DFT results

CsSnI2Cl (P4/mmm) | GGA-PBEsol (remark: doubtful: the cell and its end members may not have kept one structure) | formation energy referenced to the Pm-3m phases of CsSnI3 and CsSnCl3: 6.872 meV/atom
CsSnICl2 (P4/mmm) | optB88-vdW (remark: doubtful: the cell and its end members may not have kept one structure) | formation energy referenced to the Pm-3m phases of CsSnI3 and CsSnCl3: 17.74 meV/atom